Calculated properties

[r²SCAN] tetragonal CuRuW in I4mm, tetragonal, in the unit cell of NbRuCu: computed band gap = 0.00 eV
[r2SCAN+SOC] ScCu5 in F-43m: V/N = 13.2 A^3/atom